Computed values

r2SCAN gives monoclinic RuFeP8 [No. 5] an average electron effective mass of 0.88 m₀. r2SCAN gives NiAs-type cobalt monoantimonide a fraction of incident solar radiation absorbed by a flat surface of 46 %, a quasi-static Q_LSPR (−ε1/ε2) at 250 nm of 0.41, an optical reflectance for 250 nm light of 57 %, a daylight transmittance at a film thickness of 10 nm of 43 %, a 250 nm reflectivity contrast between light polarizations of 0 points and a second-highest principal plasma energy divided by the highest of 1. r2SCAN gives KBaHg2Sn2 [P-3m1] a volume per atom of 34 Å³/atom. vdW-DF-cx gives TaNbS2Cl2 [P3m1] a theoretical Eg^dir of 0.97 eV.